DFT results

When ZrSiC2 (R3m) is calculated with PET-OMat-S (machine-learned potential) (remark: without LO-TO splitting), the highest-frequency Γ mode without LO–TO splitting is 749 cm⁻¹. When K2CaF4 (I4/mmm) is calculated with SevenNet-l3i5 (machine-learned potential) (remark: without LO-TO splitting), the highest-frequency Γ mode without LO–TO splitting is 414 cm⁻¹. We ran DFT-PBE on palladium ditelluride (PdTe2) (P-3m1) (-2.4% biaxial strain parallel to (0001)) (remark: without LO-TO splitting) and found that its highest-frequency Γ mode without LO–TO splitting is 184 cm⁻¹. We ran PET-OMAD-S (machine-learned potential) on CdZnSe2 (R3m) (on the lattice of MgZnSe2) (remark: without LO-TO splitting) and found that its highest-frequency Γ mode without LO–TO splitting is 225 cm⁻¹. When half-Heusler LuPdSb is calculated with PET-OMat-S (machine-learned potential) (remark: without LO-TO splitting), the highest-frequency Γ mode without LO–TO splitting is 149 cm⁻¹. When TaWMoRh (F-43m) is calculated with MACE-MPA-0 (machine-learned potential) (remark: without LO-TO splitting), the highest-frequency Γ mode without LO–TO splitting is 186 cm⁻¹. When TaSi2C3 (I-4m2) is calculated with DFT-PBEsol (remark: without LO-TO splitting), the highest-frequency Γ mode without LO–TO splitting is 792 cm⁻¹. We ran DFT (LDA) on HfPdPb (F-43m) (remark: without LO-TO splitting) and found that its highest-frequency Γ mode without LO–TO splitting is 185 cm⁻¹.